{"formula": "GaAl₃O₆", "sg": "No. 2", "case": "at 300 K", "xc": "DFT-r2SCAN", "median mean free path of heat carriers [nm]": 98, "median group speed of heat-conducting phonon modes [km s⁻¹]": 4.7, "median relaxation time τ of the heat carriers [ps]": 16}
{"formula": "harmunite (CaFe₂O₄)", "case": "at 300 K", "xc": "r²SCAN+U", "median mean free path of heat carriers [nm]": 26, "median group speed of heat-conducting phonon modes [km s⁻¹]": 3.9, "median relaxation time τ of the heat carriers [ps]": 5.5}
{"formula": "AgCu2NbSe4", "sg": "P-42m", "case": "at 600 K", "xc": "r²SCAN+rVV10", "median mean free path of heat carriers [nm]": 51, "median group speed of heat-conducting phonon modes [km s⁻¹]": 1.7, "median relaxation time τ of the heat carriers [ps]": 28}
{"formula": "Ca₃Hf₂ZrN₆", "sg": "No. 12", "case": "at 300 K", "xc": "DFT-r2SCAN", "median mean free path of heat carriers [nm]": 44, "median group speed of heat-conducting phonon modes [km s⁻¹]": 3.7, "median relaxation time τ of the heat carriers [ps]": 11}
{"formula": "C54-TiSi₂", "case": "at 600 K", "xc": "DFT-r2SCAN", "median mean free path of heat carriers [nm]": 16, "median group speed of heat-conducting phonon modes [km s⁻¹]": 4.0, "median relaxation time τ of the heat carriers [ps]": 4.0}
{"formula": "Li₃PS₄", "sg": "No. 31", "case": "at 300 K", "xc": "DFT-r2SCAN", "median mean free path of heat carriers [nm]": 52, "median group speed of heat-conducting phonon modes [km s⁻¹]": 2.5, "median relaxation time τ of the heat carriers [ps]": 18}
{"formula": "Ga₂O₃", "sg": "No. 194", "case": "at 300 K", "xc": "DFT-r2SCAN", "median mean free path of heat carriers [nm]": 8.4, "median group speed of heat-conducting phonon modes [km s⁻¹]": 3.6, "median relaxation time τ of the heat carriers [ps]": 2.3}
{"formula": "CdSnSbP", "sg": "No. 24", "case": "at 600 K", "xc": "r²SCAN+rVV10", "median mean free path of heat carriers [nm]": 91, "median group speed of heat-conducting phonon modes [km s⁻¹]": 1.9, "median relaxation time τ of the heat carriers [ps]": 44}
{"formula": "YbF3", "sg": "Pnma", "case": "at 300 K", "xc": "DFT-r2SCAN", "median mean free path of heat carriers [nm]": 18, "median group speed of heat-conducting phonon modes [km s⁻¹]": 2.5, "median relaxation time τ of the heat carriers [ps]": 6.0}
{"formula": "YScOSe₂", "sg": "No. 129", "case": "at 600 K", "xc": "DFT-r2SCAN", "median mean free path of heat carriers [nm]": 5.1, "median group speed of heat-conducting phonon modes [km s⁻¹]": 2.7, "median relaxation time τ of the heat carriers [ps]": 2.3}
{"formula": "NaAg₃O₂", "sg": "No. 72", "case": "at 300 K", "xc": "DFT-r2SCAN", "median mean free path of heat carriers [nm]": 8.0, "median group speed of heat-conducting phonon modes [km s⁻¹]": 1.4, "median relaxation time τ of the heat carriers [ps]": 6.2}
{"formula": "CdZnSeS", "sg": "No. 156", "case": "at 300 K", "xc": "DFT-r2SCAN", "median mean free path of heat carriers [nm]": 98, "median group speed of heat-conducting phonon modes [km s⁻¹]": 1.9, "median relaxation time τ of the heat carriers [ps]": 52}
{"formula": "InAlAs₂", "sg": "No. 160", "case": "at 600 K", "xc": "r²SCAN+rVV10", "median mean free path of heat carriers [nm]": 65, "median group speed of heat-conducting phonon modes [km s⁻¹]": 2.3, "median relaxation time τ of the heat carriers [ps]": 29}
{"formula": "SmVO4", "sg": "I41/a", "case": "at 600 K", "xc": "DFT-r2SCAN", "median mean free path of heat carriers [nm]": 15, "median group speed of heat-conducting phonon modes [km s⁻¹]": 3.0, "median relaxation time τ of the heat carriers [ps]": 3.9}
{"formula": "GeAsSe", "sg": "No. 12", "case": "at 300 K", "xc": "r²SCAN+rVV10", "median mean free path of heat carriers [nm]": 32, "median group speed of heat-conducting phonon modes [km s⁻¹]": 2.0, "median relaxation time τ of the heat carriers [ps]": 15}
{"formula": "SnNbMoO6", "sg": "P42nm", "case": "at 600 K", "xc": "r²SCAN+U", "median mean free path of heat carriers [nm]": 30, "median group speed of heat-conducting phonon modes [km s⁻¹]": 3.6, "median relaxation time τ of the heat carriers [ps]": 7.6}
{"formula": "NdTaO4", "sg": "C2/c", "case": "at 300 K", "xc": "DFT-r2SCAN", "median mean free path of heat carriers [nm]": 17, "median group speed of heat-conducting phonon modes [km s⁻¹]": 2.7, "median relaxation time τ of the heat carriers [ps]": 6.0}
{"formula": "Na₆CaI₈", "sg": "No. 225", "case": "at 300 K", "xc": "r²SCAN+rVV10", "median mean free path of heat carriers [nm]": 17, "median group speed of heat-conducting phonon modes [km s⁻¹]": 1.3, "median relaxation time τ of the heat carriers [ps]": 12}
{"formula": "La₂SF₄", "sg": "No. 166", "case": "at 300 K", "xc": "DFT-r2SCAN", "median mean free path of heat carriers [nm]": 11, "median group speed of heat-conducting phonon modes [km s⁻¹]": 2.5, "median relaxation time τ of the heat carriers [ps]": 4.0}
{"formula": "ruarsite (RuAsS)", "sg": "No. 14", "case": "at 600 K", "xc": "DFT-r2SCAN", "median mean free path of heat carriers [nm]": 51, "median group speed of heat-conducting phonon modes [km s⁻¹]": 3.6, "median relaxation time τ of the heat carriers [ps]": 12}
{"formula": "ZnBe₂Te₃", "sg": "No. 9", "case": "at 300 K", "xc": "DFT-r2SCAN", "median mean free path of heat carriers [nm]": 210, "median group speed of heat-conducting phonon modes [km s⁻¹]": 2.3, "median relaxation time τ of the heat carriers [ps]": 78}
{"formula": "SrMg3(P2O7)2", "sg": "P21/c", "case": "at 600 K", "xc": "DFT-r2SCAN", "median mean free path of heat carriers [nm]": 15, "median group speed of heat-conducting phonon modes [km s⁻¹]": 3.5, "median relaxation time τ of the heat carriers [ps]": 3.2}
{"formula": "RbTbS₂", "sg": "No. 166", "case": "at 600 K", "xc": "r²SCAN+rVV10", "median mean free path of heat carriers [nm]": 12, "median group speed of heat-conducting phonon modes [km s⁻¹]": 2.1, "median relaxation time τ of the heat carriers [ps]": 5.8}
{"formula": "AuPS₂", "sg": "No. 6", "case": "at 300 K", "xc": "r²SCAN+rVV10", "median mean free path of heat carriers [nm]": 27, "median group speed of heat-conducting phonon modes [km s⁻¹]": 3.1, "median relaxation time τ of the heat carriers [ps]": 7.4}